reaction of Si(CH3)3(OSiF3) with H2O in water to give Si(OH)(CH3)3 and SiF3(OH), undissociated solutes at 1 mol L⁻¹ in pure water, no explicit solvent molecules; LC-ωPBE-D3(BJ)/SMD//B3LYP-D4 (remark: checked against only a few measurements); Gibbs free energy change for the reaction at 25 °C 15.2 kJ/mol
reaction of HF with SiH(SiH3)3 in water to give SiHF(SiH3)2 and SiH4, undissociated solutes at 1 mol L⁻¹ in pure water, no explicit solvent molecules; LC-ωPBE-D3(BJ)/SMD//B3LYP-D4 (remark: checked against only a few measurements; the continuum hydrates HF too weakly); Gibbs free energy change for the reaction at 25 °C -76.4 kJ/mol
the aqueous reaction CH3C(O)OOH + H13FSi9 (SMILES F[Si]12[SiH2][SiH]3[SiH2][SiH]([SiH2][SiH]1[SiH2]3)[SiH2]2) → CH3COOH + H13FOSi9 (SMILES F[Si]12O[SiH]3[SiH2][SiH]([SiH2][SiH]([SiH2]3)[SiH2]1)[SiH2]2), undissociated molecules at 1 mol/L in pure water, no explicit solvent; ωB97M-V/C-PCM//B3LYP-D4 (remark: checked against only a few measurements); Gibbs free energy change for the reaction at 25 °C -510.0 kJ/mol
process HF + Si(NH2)3(N(SiH3)2) → SiF(NH2)3 + SiH3(NHSiH3) in the aqueous phase, undissociated solutes at 1 mol L⁻¹ in pure water, no explicit solvent molecules; DLPNO-CCSD(T)/CBS//B3LYP-D4 plus ωB97M-V/SMD solvation (remark: checked against only a few measurements; the continuum hydrates HF too weakly); Gibbs free energy change for the reaction at 25 °C -84.6 kJ/mol